Formula  Symmetry  Case  Functional  Remark  Result
Sm2O2Te  I4/mmm  -  DD-r2SCANH  4f levels left out  calculated band gap 2.58 eV
barium magnesium cadmium selenide (BaMgCdSe₃)  Cmcm  -  r2SCAN+rVV10  -  density 5.36 g/cm³; energy above competing phases 78 meV/atom; cohesive energy 3.71 eV/atom
zirconium vanadium germanide (ZrVGe)  I4/mmm  -  r²SCAN  -  volume 17.1 Å³ per atom
barium calcium oxide (Ba₂CaO₃)  P3̄m1  interstitial aluminum atom  the study of a defect (r2SCAN, against HSE06's band edges)  -  defect's formation energy in mid-gap, under the growth that favours it -3.10 eV; interstitial's formation energy in mid-gap, from its element -4.17 eV
Al₇TlLi₈Rb₁₆H₄₈  C2/m  -  r2SCANh  -  formation energy -0.32 eV per atom
Ti₁₅PbSr₄Ba₁₂O₄₈  R3m  -  r2SCANh  -  calculated band gap with spin-orbit coupling 3.65 eV; density 5.98 g/cm³; energy above competing phases 10 meV/atom
indium aluminum phosphide (InAl₂P₃)  Cc  interstitial hydrogen atom  the study of a defect (r2SCAN, against HSE06's band edges)  -  defect's formation energy in mid-gap, under the growth that favours it 1.88 eV
BiCuPtS3  P212121  (001) surface  r²SCAN  -  ionization energy 5.13 eV
Ge₄As₂Te₇  R3̄m  -  r2SCAN+D4  -  formation energy 0.00 eV per atom
alpha-Zr₂O₉P₂  C2/m  -  r²SCAN  -  depth of the self-trapped electron's level 1.55 eV; electron self-trapping energy 0.58 eV; depth of the level of an electron self-trapped on Zr 1.55 eV
Ba3SrNb2O9  P-3m1  -  evGW0  -  calculated band gap 5.17 eV
CrSn3Ge8Te12  Cm  -  r2SCAN+rVV10  -  volume 28.3 Å³ per atom